First-principles data

When BaCaZnNSb in P21/m, no. 11 is calculated with MACE-MPA-0 (machine-learned potential), the polycrystalline shear modulus in the Voigt-Reuss-Hill approximation is 21.52 GPa, the isotropic Young's modulus in the Voigt–Reuss–Hill (VRH) scheme is 54.96 GPa, the maximum zone-centre vibrational frequency of the computational cell is 527.2 1/cm, the mixing energy relative to Ca2ZnNSb and Ba2ZnNSb in the P21/m structure is -3.063 meV per atom, the Voigt-Reuss-Hill Poisson ratio ν_VRH is 0.277 and the longitudinal wave velocity of the polycrystalline aggregate is 3.759 km s⁻¹. When In2AuCoSb2 in R-3m, no. 166 is calculated with PET-OMat-S (machine-learned potential), the polycrystalline shear modulus in the Voigt-Reuss-Hill approximation is 21.64 GPa, the isotropic Young's modulus in the Voigt–Reuss–Hill (VRH) scheme is 59.56 GPa, the C11 is 109.8 GPa, the C12 is 60.81 GPa, the C13 is 66.47 GPa and the C33 is 114.0 GPa. When In5Ga2As7 in R3m is calculated with PBEsol, the polycrystalline shear modulus in the Voigt-Reuss-Hill approximation is 28.61 GPa, the isotropic Young's modulus in the Voigt–Reuss–Hill (VRH) scheme is 73.72 GPa, the C11 is 99.98 GPa, the C12 is 39.03 GPa and the C13 is 33.24 GPa. We ran SevenNet-0 (machine-learned potential) on FeNi2Pt4 in Immm and found that its polycrystalline shear modulus in the Voigt-Reuss-Hill approximation is 63.45 GPa, its isotropic Young's modulus in the Voigt–Reuss–Hill (VRH) scheme is 173.5 GPa, its maximum zone-centre vibrational frequency of the computational cell is 193.7 1/cm, its mixing energy relative to FeNi6 and FePt6 in the Immm structure is -82.11 meV per atom, its Voigt-Reuss-Hill Poisson ratio ν_VRH is 0.367 and its longitudinal wave velocity of the polycrystalline aggregate is 4.294 km s⁻¹. When Mo2Si3C5 in Imm2, no. 44 is calculated with MACE-MPA-0 (machine-learned potential), the polycrystalline shear modulus in the Voigt-Reuss-Hill approximation is 74.25 GPa, the isotropic Young's modulus in the Voigt–Reuss–Hill (VRH) scheme is 193.0 GPa, the maximum zone-centre vibrational frequency of the computational cell is 642.2 1/cm, the Voigt-Reuss-Hill Poisson ratio ν_VRH is 0.299, the longitudinal wave velocity of the polycrystalline aggregate is 7.313 km s⁻¹ and the transverse sound velocity v_t of the polycrystalline aggregate is 3.912 km s⁻¹. When LaY3In2 in Pmc21, no. 26 is calculated with MACE-MPA-0 (machine-learned potential), the polycrystalline shear modulus in the Voigt-Reuss-Hill approximation is 12.66 GPa, the isotropic Young's modulus in the Voigt–Reuss–Hill (VRH) scheme is 34.63 GPa, the Voigt-Reuss-Hill Poisson ratio ν_VRH is 0.368, the longitudinal wave velocity of the polycrystalline aggregate is 3.202 km s⁻¹, the transverse sound velocity v_t of the polycrystalline aggregate is 1.463 km s⁻¹ and the Debye temperature from elastic constants is 158.5 K. When ordered GeSb2Se1.5Te2.5 in R3m, no. 160 is calculated with r²SCAN+rVV10, the polycrystalline shear modulus in the Voigt-Reuss-Hill approximation is 21.37 GPa, the isotropic Young's modulus in the Voigt–Reuss–Hill (VRH) scheme is 53.27 GPa, the C11 is 83.47 GPa and the C12 is 26.32 GPa. When Li3AcAsP in C2/m is calculated with PET-OMat-S (machine-learned potential), the polycrystalline shear modulus in the Voigt-Reuss-Hill approximation is 37.21 GPa, the isotropic Young's modulus in the Voigt–Reuss–Hill (VRH) scheme is 89.88 GPa, the maximum zone-centre vibrational frequency of the computational cell is 410.6 1/cm, the mixing energy relative to Li3AcP2 and Li3AcAs2 in the P-3m1 structure is 2.442 meV per atom, the Voigt-Reuss-Hill Poisson ratio ν_VRH is 0.208 and the longitudinal wave velocity of the polycrystalline aggregate is 4.515 km s⁻¹. We ran SevenNet-l3i5 (machine-learned potential) on NbRhNi2 in Pmmn, no. 59 and found that its polycrystalline shear modulus in the Voigt-Reuss-Hill approximation is 51.77 GPa, its isotropic Young's modulus in the Voigt–Reuss–Hill (VRH) scheme is 143.8 GPa, its Voigt-Reuss-Hill Poisson ratio ν_VRH is 0.389, its longitudinal wave velocity of the polycrystalline aggregate is 5.428 km s⁻¹, its transverse sound velocity v_t of the polycrystalline aggregate is 2.318 km s⁻¹ and its Debye temperature from elastic constants is 327.6 K. When ordered In0.8Ga0.2As0.4Sb0.6 in I-4m2, no. 119 is calculated with PET-MAD-S 1.6 (machine-learned potential), the polycrystalline shear modulus in the Voigt-Reuss-Hill approximation is 24.35 GPa, the isotropic Young's modulus in the Voigt–Reuss–Hill (VRH) scheme is 62.56 GPa, the C11 is 84.74 GPa, the C12 is 21.55 GPa, the C13 is 37.88 GPa and the C33 is 71.32 GPa. When Ta2NiAl3 in P63/mmc is calculated with PET-OMat-S (machine-learned potential), the polycrystalline shear modulus in the Voigt-Reuss-Hill approximation is 117.2 GPa, the isotropic Young's modulus in the Voigt–Reuss–Hill (VRH) scheme is 285.4 GPa, the C11 is 317.2 GPa, the C12 is 74.21 GPa, the C13 is 99.27 GPa and the C33 is 338.4 GPa. When MgAgInSe3 in Cm is calculated with N12, the polycrystalline shear modulus in the Voigt-Reuss-Hill approximation is 15.15 GPa, the isotropic Young's modulus in the Voigt–Reuss–Hill (VRH) scheme is 41.05 GPa, the Voigt-Reuss-Hill Poisson ratio ν_VRH is 0.354, the longitudinal wave velocity of the polycrystalline aggregate is 3.683 km s⁻¹, the transverse sound velocity v_t of the polycrystalline aggregate is 1.749 km s⁻¹ and the Debye temperature from elastic constants is 195.2 K. When Y4SiSeS2 in P2/m, no. 10 is calculated with PET-OMat-S (machine-learned potential), the polycrystalline shear modulus in the Voigt-Reuss-Hill approximation is 45.90 GPa, the isotropic Young's modulus in the Voigt–Reuss–Hill (VRH) scheme is 114.7 GPa and the Voigt-Reuss-Hill Poisson ratio ν_VRH is 0.250. When Hf2CrB6 in P6/mmm, no. 191 is calculated with SevenNet-0 (machine-learned potential), the polycrystalline shear modulus in the Voigt-Reuss-Hill approximation is 94.48 GPa, the isotropic Young's modulus in the Voigt–Reuss–Hill (VRH) scheme is 243.0 GPa, the C11 is 343.7 GPa, the C12 is 134.9 GPa, the C13 is 110.3 GPa and the C33 is 308.4 GPa. When Pd4CuNiIn6 in I4/mmm, no. 139 is calculated with MACE-MPA-0 (machine-learned potential), the polycrystalline shear modulus in the Voigt-Reuss-Hill approximation is 22.83 GPa, the isotropic Young's modulus in the Voigt–Reuss–Hill (VRH) scheme is 63.79 GPa, the maximum zone-centre vibrational frequency of the computational cell is 159.0 1/cm, the mixing energy relative to Pd2CuIn3 and Pd2NiIn3 in the P4/mmm structure is 2.299 meV per atom, the Voigt-Reuss-Hill Poisson ratio ν_VRH is 0.397 and the longitudinal wave velocity of the polycrystalline aggregate is 3.681 km s⁻¹. When MgNi4Ag4 in I4/mmm, no. 139 is calculated with EAM (force field), the polycrystalline shear modulus in the Voigt-Reuss-Hill approximation is 35.06 GPa, the isotropic Young's modulus in the Voigt–Reuss–Hill (VRH) scheme is 95.21 GPa, the C11 is 168.3 GPa, the C12 is 66.99 GPa, the C13 is 98.74 GPa and the C33 is 139.2 GPa.